Computed values

F-covered monoclinic HfO2(-111), 18.3 F atoms/nm², reaction Hf* + CH3CN(g) → Hf(CH3CN)* at a top Hf atom (originally bonded to already come out onto the surface, 6.3 Å from its site, and has 6 F), rebuilt surface, 1.31 nm² simulation cell by rev-vdW-DF2//r2SCAN+rVV10 (remark: not checked against measurements; the surface has many rebuilt forms, and lower ones may exist; the surface is metastable, as it has a lower form) → ΔE_rxn for the ligand-uptake step -0.96 eV
(0001) surface of fluorinated α-Al2O3, 10.2 F atoms/nm², reaction Al(acac)* + F* + Sn(acac)2(g) → Al(acac)2* + SnF(acac)(g) at a top Al atom (originally bonded to 3 F and 3 O), rebuilt surface, 1.37 nm² simulation cell by HSE06-D3(BJ)//r2SCAN+rVV10 (remark: not checked against measurements; crowded by its periodic images; the starting site has a lower form; the surface has many rebuilt forms, and lower ones may exist) → ΔE_rxn for the ligand-uptake step -0.87 eV
(100) surface of HfF4, reaction Hf(PMe3)* + PMe3(g) → Hf(PMe3)2* at a top Hf atom (originally bonded to 6 F), cell area 1.52 nm² by HSE06-D3(BJ)//r2SCAN+rVV10 (remark: not checked against measurements; a state may be metastable) → ΔE_rxn for the ligand-uptake step -0.33 eV
fivefold-coordinated site on the α-AlF3 (01-12) surface, reaction Al(HCOO)2* + F* + HCOOH(g) → Al(HCOO)3* + HF(g) at a top Al atom (originally bonded to 5 F), cell area 1.92 nm² by r2SCAN+rVV10 (remark: not checked against measurements; a state may be metastable) → ΔE_rxn for the ligand-uptake step 1.40 eV